DFT results

We ran r²SCAN on brittle cleavage parallel to the (101) crystallographic plane of niobium trialuminide [I4/mmm] (D022 structure, cut between atomic planes 0.87 Å apart, with Al outermost on both sides) (remark: r2SCAN probably overstates the clean faces' magnetism) and found that its normal traction Tn at rigid opening δ = 1.05 Å is 24.7 GPa, its normal traction Tn at rigid opening δ = 1.4 Å is 18.5 GPa, its normal traction Tn at rigid opening δ = 1.9 Å is 10.4 GPa, its normal traction Tn at rigid opening δ = 2.6 Å is 4.51 GPa and its normal traction Tn at rigid opening δ = 3.6 Å is 1.34 GPa.
We ran r²SCAN on (0001) cleavage through a layer of substitutional Os on Ru sites in ruthenium [P63/mmc] (3.95 Os per nm² or 1 per 4 primitive cells of the plane, neutral cell, cut between atomic planes 2.13 Å apart) and found that its normal traction Tn at rigid opening δ = 2.2 Å is 7.58 GPa.
We ran r²SCAN on brittle cleavage parallel to the (110) crystallographic plane of vanadium trialuminide [I4/mmm] (D022 structure, cut between atomic planes 1.32 Å apart, with Al outermost on one side and V and Al on the other) (remark: r2SCAN probably overstates the clean faces' magnetism) and found that its normal traction Tn at rigid opening δ = 0.15 Å is 16.0 GPa, its normal traction Tn at rigid opening δ = 0.3 Å is 25.3 GPa, its normal traction Tn at rigid opening δ = 0.45 Å is 30.0 GPa, its normal traction Tn at rigid opening δ = 0.6 Å is 28.0 GPa, its normal traction Tn at rigid opening δ = 0.8 Å is 24.9 GPa and its normal traction Tn at rigid opening δ = 1.05 Å is 20.8 GPa.
When cleavage on the (001) plane of TaP [I41md] (NbAs-type structure, cut between atomic planes 1.90 Å apart, with Ta outermost on one side and P on the other) is calculated with r²SCAN (remark: r2SCAN probably overstates the clean faces' magnetism), the normal traction Tn at rigid opening δ = 0.15 Å is 19.2 GPa, the normal traction Tn at rigid opening δ = 0.3 Å is 30.8 GPa, the normal traction Tn at rigid opening δ = 0.45 Å is 36.9 GPa, the normal traction Tn at rigid opening δ = 0.6 Å is 39.0 GPa, the normal traction Tn at rigid opening δ = 0.8 Å is 36.5 GPa and the normal traction Tn at rigid opening δ = 1.05 Å is 30.2 GPa.